Mg3TiNi2 (space group Fd-3m)
functional: r2SCAN meta-GGA
net spin moment: 0.0 μ_B/atom

ScWB4 (space group Pbam)
functional: HSE06 hybrid DFT
net spin moment: 0.0 μ_B/atom

Li2Ga3AlAs2Te4 (space group Cm)
functional: r2SCAN meta-GGA
net spin moment: 0.0 μ_B/atom

Ni4Ru2Rh (space group I4/mmm)
functional: r2SCAN meta-GGA
remark: the magnetic order is undecided
net spin moment: 0.1 μ_B/atom

Ba4YBi2TaO12 (space group P2/m)
functional: r2SCAN meta-GGA
net spin moment: 0.0 μ_B/atom

TlCoAsO4 (space group P2_1)
functional: r²SCAN+U
remark: the magnetic order is undecided
net spin moment: 0.0 μ_B/atom

ZrTeS (space group P2_1/m)
functional: r²SCAN+rVV10
net spin moment: 0.0 μ_B/atom

Ti5O8 (space group Cm)
functional: r2SCAN meta-GGA
remark: the magnetic order is undecided
net spin moment: 0.0 μ_B/atom

Y4N3 (space group R-3m)
functional: optB86b-vdW
net spin moment: 0.0 μ_B/atom

CuAlSi2P4 (space group I-42m)
functional: HSE06+D3
net spin moment: 0.0 μ_B/atom

RbHf6(CN2)2F21 (space group Fmm2)
functional: r²SCANh
net spin moment: 0.0 μ_B/atom

MgBe5N4 (space group P2/m)
functional: HSE06 hybrid DFT
net spin moment: 0.0 μ_B/atom